Calculations on [Ce(C₆H₅O₃)(H₂O)₆]²⁺ dissolved in water (dodecahedral, doublet, ligand bound by 1 carbonyl O and 1 phenolic O; ligand, in any protonation state: maltolate) with ωB97M-V/SMD//B3LYP-D4 with no outer waters yield a Wiberg bond order from Ce to the ligand's phenolic O of 0.58, a Wiberg bond order from Ce to the ligand's carbonyl O of 0.40, a lowest Wiberg bond order from Ce to water of 0.26 and a highest Wiberg bond order from Ce to water of 0.30.